Compound & Space group & Functional & Remark & Energy of mixing ΔE$_{mix}$ (reference states: Cs$_{2}$NaYCl$_{6}$ and Rb$_{2}$NaYCl$_{6}$, both in space group Fm$\bar{3}$m) [meV atom⁻¹] \\
\hline
CsRbNaYCl$_{6}$ & F$\bar{4}$3m, No. 216 & r2SCAN & doubtful: the cell and its end members may not have kept one structure & 0.582 \\